Simulation summary

YCo2Pb2 [I4/mmm] / GGA-PBEsol / total magnetic moment per atom: 0.3 μ_B/atom
SrPbSn2O6 [P4/mmm] / GGA-PBEsol (remark: without LO-TO splitting) / highest optical phonon frequency at Γ: 738 cm⁻¹
Pt2Ni2GeSi3 [P4mm] / GGA-PBE / unit-cell parameter a: 3.358 Å / cell parameter along the c axis: 9.822 Å / density: 9.962 g cm⁻³ / mean nearest-neighbor separation: 2.351 Å / shortest Pt–neighbor distance in the first coordination shell: 2.405 Å / maximum first-shell bond length around platinum: 2.977 Å
Sc2In2Al3N7 [R3m], (0001) plane strained biaxially by +3% / LDA / hole effective mass (harmonic mean over directions): 0.635 m_0